DFT results

Task: estimate the rev-vdW-DF2//r²SCAN+rVV10 result for the reaction [C2H3O2]* + Hf(OiPr)4 → OiPr* + [C2H3O2]Hf(OiPr)3* (Hf(OiPr)4 = tetraisopropoxohafnium) at a full inhibitor layer of acetic acid (bound by AcOH → C2H3O2* + ½ H2; 6.7 per nm²) on pristine Cu(111) (simulation cell cross-section 1.48 nm²) (remark: not checked against measurements; a lower path may exist).
Answer: saddle-point energy relative to the isolated reactants 2.35 eV and transition-state energy relative to the adsorbed state 3.02 eV

Task: estimate the optB88-vdW//r²SCAN+rVV10 result for the reaction [C6H12BO2]* + MoCl5 → Cl* + [C6H12BO2]MoCl4* at a full inhibitor layer of pinacolborane (bound by HBpin → BC6H12O2* + ½ H2; 2.7 per nm²) on pristine W(110) (simulation cell cross-section 1.48 nm²) (remark: not checked against measurements; the top may be a constrained point on the way into the layer; the top may be too high).
Answer: saddle-point energy relative to the isolated reactants 0.31 eV

Q: What does rev-vdW-DF2//r²SCAN+rVV10 give for the reaction MoO2Cl2 → MoO2Cl* + Cl* at a full inhibitor layer of aniline (bound by aniline + OH* → C6H6N* + H2O; 3.6 per nm²) on native cobalt oxide, modelled as wurtzite CoO(0001) with 5.7 bridging OH/nm² (simulation cell cross-section 1.40 nm²) (remark: not checked against measurements; a higher saddle may lie on the way; from a constrained structure, not a true saddle; this method nearly closes the oxide's gap)?
A: The saddle-point energy relative to the isolated reactants is -1.67 eV, the transition-state energy relative to the adsorbed state is 0.20 eV and the inhibitor-induced shift in transition-state energy (inhibited minus uninhibited surface, each at its best site) is 0.40 eV.

Q: What does ωB97M-V//r²SCAN+rVV10 give for the reaction Hf(NMe2)4 → HfC8H24N4(H)* (in which the surface's O-H bond parts, with what it took from the surface in brackets; Hf(NMe2)4 = tetrakis(dimethylamido)hafnium) at a full inhibitor layer of butyl(dimethylamino)dimethylsilane (bound by SiMe2(nBu)(NMe2) + H* → SiC6H15* + C2H7N; 2.5 per nm²) on non-crystalline HfO2 with 6.7 surface OH groups per square nanometer (simulation cell cross-section 1.19 nm²) (remark: not checked against measurements; one patch of a glass that a learned potential made)?
A: The saddle-point energy relative to the isolated reactants is 0.50 eV and the transition-state energy relative to the adsorbed state is 1.35 eV.

Q: What does rev-vdW-DF2//r²SCAN+rVV10 give for the reaction [C8H17O3P]H* + Hf(NMe2)4 → [C8H17O3P]Hf(NMe2)3* + HNMe2 (Hf(NMe2)4 = tetrakis(dimethylamido)hafnium) at a full inhibitor layer of octylphosphonic acid (bound by OctPO3H2 + OH* → PC8H18O3* + H2O; 4.1 per nm²) on non-crystalline SiO2 with 4.1 surface OH groups per square nanometer (simulation cell cross-section 1.45 nm²) (remark: not checked against measurements; one patch of a glass that a learned potential made; the slab has a lower form)?
A: The saddle-point energy relative to the isolated reactants is 1.47 eV and the transition-state energy relative to the adsorbed state is 2.14 eV.

Q: What does optB88-vdW//r²SCAN+rVV10 give for the reaction [C4H9O3P]H* + HfCl4 → [C4H9O3P]HfCl3* + HCl at a full inhibitor layer of butylphosphonic acid (bound by BuPO3H2 → PC4H10O3* + ½ H2; 4.8 per nm²) on pristine Pt(111) (simulation cell cross-section 1.67 nm²) (remark: not checked against measurements; from a constrained structure, not a true saddle)?
A: The saddle-point energy relative to the isolated reactants is -0.22 eV and the transition-state energy relative to the adsorbed state is 0.73 eV.

Task: estimate the HSE06-D3(BJ)//r²SCAN+rVV10 result for the reaction O-H* + Ru(EtCp)2 → O-Ru(EtCp)* + EtCpH (Ru(EtCp)2 = bis(ethylcyclopentadienyl)ruthenium) at a full inhibitor layer of (dimethylamino)trimethylsilane (bound by SiMe3(NMe2) + H* → SiC3H9* + C2H7N; 2.3 per nm²) on hydroxylated rutile SnO2(110), with 4.7 terminal OH and 4.7 bridging OH per nm² (1.29 nm² cell) (remark: not checked against measurements; from a constrained structure, not a true saddle; its electronic state is in doubt; sensitive to the slab's thickness).
Answer: saddle-point energy relative to the isolated reactants 6.02 eV, transition-state energy relative to the adsorbed state 6.58 eV and inhibitor-induced shift in transition-state energy (inhibited minus uninhibited surface, each at its best site) 4.44 eV

Task: estimate the rev-vdW-DF2//r²SCAN+rVV10 result for the reaction Ru(acac)2(CO)2 → C12H13O6Ru* + H* (by C-H scission, with the H going to the surface's N; Ru(acac)2(CO)2 = bis(acetylacetonato)dicarbonylruthenium) at a full inhibitor layer of aniline (bound by aniline → C6H6N* + ½ H2; 4.5 per nm²) on TiN (100), bare (simulation cell cross-section 1.78 nm²) (remark: not checked against measurements; from a constrained structure, not a true saddle).
Answer: saddle-point energy relative to the isolated reactants 3.88 eV, transition-state energy relative to the adsorbed state 4.41 eV and inhibitor-induced shift in transition-state energy (inhibited minus uninhibited surface, each at its best site) 5.42 eV